single aluminum adatom on aluminum (111) with chromium on a quarter of the top-layer lattice sites by RPBE (remark: the same calculation in r2SCAN+rVV10 missed its lab check on metal adatoms; the added element's arrangement is assumed) => E_ads (vs. isolated atom, negative = bound) -2.307 eV
gallium zinc oxide (amorphous, 1 Ga per 2 Zn), Zn atom (bonded to 5 O; 2.94 Å from the defect) at an O vacancy holding two H (charge +2; as one H on metal and a hydroxyl; the missing O was bonded to 4 Zn; nearest metals Zn at 1.8 Å, Zn at 1.9 Å, Zn at 2.1 Å, Zn at 2.4 Å and Zn at 3.4 Å) by DFT-r2SCAN (remark: such values missed their lab check; a learned potential made the glass) => electric quadrupole interaction constant C_Q(⁶⁷Zn) 13.1 MHz, EFG asymmetry parameter η 0.46
clean Si-Co-Si trilayer-terminated CoSi2(111), surface Co atom (bonded to 7 Si, and to I of the adsorbate; 0.6 Å below the adsorbate-free surface's top heavy atom) beside reacted TiI4 (split into I3Ti (on Co and Si) and I (on Co and Si)), surface coverage 0.91 nm⁻² by PBEsol ΔSCF on r²SCAN+rVV10 geometries (remark: its lab check passed, but had no case like this; its calibration, in a metal, may not carry over; other products may be lower) => binding energy of the Co 2p3/2 photoemission line (zero at the Fermi level, calibrated using one measured line) 778.41 eV
diamond cubic elemental silicon, Zn–Cr defect pair (Zn_Si–Cr_i), charge -1, spin 5/2, about C3v symmetry, nucleus: Si with 4 Si at 2.32 to 2.41 Å and 1 Cr at 2.51 Å, 2.51 Å from the atom with the most spin, mean of 3 alike by DD-PBE0 on HSE06 geometries => integrated spin magnetization in the atom's Voronoi volume 0.108 electrons
amorphous In-Zn oxide (In:Zn = 1:1), Zn atom (neighbours O at 1.87, 1.87 and 1.93 Å; nearest metal In at 3.04 Å; 2.4 Å from the defect) at an O vacancy (charge +2; the missing O was bonded to 2 In and 2 Zn; nearest metals Zn at 2.4 Å, In at 2.5 Å, Zn at 2.7 Å, In at 2.8 Å and Zn at 2.9 Å) by LAK on r²SCAN geometries (remark: such values missed their lab check; a learned potential made the glass) => electric quadrupole interaction constant C_Q(⁶⁷Zn) 56.0 MHz, EFG asymmetry parameter η 0.21
zircon-type hafnium(IV) silicate, Ni substituting for Hf (Ni_Hf), total magnetic moment 2 μB for q = -2 and 1 μB for q = -3 by HISS (remark: such values missed their lab check) => lattice relaxation energy in charge state -2, starting from the relaxed structure of charge state -3 1.09 eV, mean number of phonons emitted (Huang–Rhys factor) on relaxing in charge state -2 from the charge -3 geometry 25, effective harmonic phonon energy of the q = -2 potential energy curve in the -2/-3 configuration coordinate diagram 37 meV, lattice relaxation energy in charge state -3, starting from the relaxed structure of charge state -2 1.24 eV, mean number of phonons emitted (Huang–Rhys factor) on relaxing in charge state -3 from the charge -2 geometry 36, effective harmonic phonon energy of the q = -3 potential energy curve in the -2/-3 configuration coordinate diagram 28 meV
pristine W(110), C atom (bonded to H, 2 C and Ru; one of 5 alike) of intact adsorbed RuCpEt(CO)2, surface coverage 0.88 nm⁻² by RPBE ΔSCF on r²SCAN+rVV10 geometries (remark: its lab check passed, but had no case like this; a charge-transfer final state, so the main line may lie higher) => binding energy of the C 1s photoemission line (zero at the Fermi level, calibrated using one measured line) 284.90 eV
CH3CC adsorbed on the Hf/N-terminated HfN(100) surface by rev-vdW-DF2 => q_Bader(ads) -1.00 e, work function change upon adsorption at one adsorbate per 1.03 nm² 0.34 eV, largest harmonic frequency of the adsorbed species 2971 cm⁻¹